[HSE06 hybrid DFT] diamond (carbon), vacancy–H complex (V_C–H_i) (remark: v_C–H_i(-3) may not be converged): transition level above valence band (-2/-3) = 5.28 eV, transition level below conduction band (-2/-3) = 0.03 eV
[HSE06 hybrid DFT] 4H-SiC (P63mc), interstitial C: transition level above valence band (+2/+1) = 0.99 eV, transition level below conduction band (+2/+1) = 2.15 eV, transition level above valence band (+1/0) = 1.56 eV, transition level below conduction band (+1/0) = 1.58 eV, transition level above valence band (0/-1) = 2.54 eV, transition level below conduction band (0/-1) = 0.60 eV
[HSE06 hybrid DFT] Y3CuO6 (P-1), Zr on Y's site, site 1a at 0 0 0 (remark: further charges may be stable): transition level above valence band (+1/0) = 1.17 eV, transition level below conduction band (+1/0) = 1.08 eV
[r²SCAN+rVV10 with HSE06 band edges] Zn5Te4S (Imm2), native S interstitial (S_i) (remark: further charges may be stable): transition level above valence band (0/-2) = 1.70 eV, transition level below conduction band (0/-2) = 0.27 eV